Calculated properties

We ran SCAN on triclinic SnGeSi2O8 [P1] (remark: doubtful: it includes the strain energy of another functional's geometry) and found that its excess enthalpy over a mechanical mixture of Cc GeSiO4 and Cc SnSiO4 is -1.666 meV atom⁻¹.